Compound; System; Theory; Remark; Mean F-Ga ICOHP for added F bonded to 1 Ga [eV]; ICOBI bond index of the F–Ga bonds, averaged over added F with Ga coordination number 1
GaN(0001) with 3.8 × 10¹⁴ HF/cm² adsorbed on an initial termination of 75% Ga–OH and 25% Ga–H₂O; 1.05 nm² slab cell; r²SCAN+rVV10; "a rebuilt layer, which a real surface needn't reach; from a provisional projection; the polar slab has an unscreened field; the starting surface has a lower form"; -6.33; 0.56